{"formula": "LuRuSn", "sg": "P4/nmm, No. 129", "xc": "PBEsol", "elastic constant C33 [GPa]": 177.7, "elastic constant C44 [GPa]": 10.00, "Drude plasma energy (mean over directions) [eV]": 3.535, "Drude plasma energy (in the basal plane) [eV]": 3.776, "Drude plasma energy (along c) [eV]": 2.995, "resistivity times mean free path, ρλ (mean over directions) [10⁻¹⁶ Ω m²]": 16.79}
{"formula": "NaScTe2", "sg": "P-3m1, No. 164", "xc": "PBEsol", "remark": "doubtful", "mean electronic relative permittivity": 10.19, "long-wavelength refractive index (mean over directions)": 3.192}
{"formula": "SrSn2Te3", "sg": "P-3m1, No. 164", "xc": "TM", "volume [Å³/atom]": 33.3}
{"formula": "SrAg2Al3", "sg": "P6/mmm, No. 191", "case": "same cell size and shape as SrPd2Al3", "xc": "r2SCAN", "mean distance to the nearest neighbour [Å]": 2.741, "mean distance from the Ag site to its 6 nearest neighbours [Å]": 2.645}
{"formula": "Ti2As", "sg": "P-62m", "xc": "HSE06", "volume [Å³/atom]": 15.7}
{"formula": "ZrAuF6", "sg": "P-1, No. 2", "xc": "r2SCAN+D3(BJ)", "volume [Å³/atom]": 15.1}
{"formula": "Mg2PtPd", "sg": "P4/mmm, No. 123", "xc": "MACE-MPA-0 (machine-learned potential)", "remark": "doubtful: it relaxed to a cell whose proportions differ from the given one's by over 8%", "elastic constant C44 [GPa]": 65.63, "Poisson's ratio (Hill average)": 0.380, "longitudinal speed of sound in a polycrystal [km/s]": 3.845, "transverse speed of sound in a polycrystal [km/s]": 1.694, "elastic Debye temperature [K]": 226.3}
{"formula": "NaCuSe", "sg": "Cmcm", "xc": "PBEsol", "remark": "without LO-TO splitting", "highest zone-center phonon [cm-1]": 317}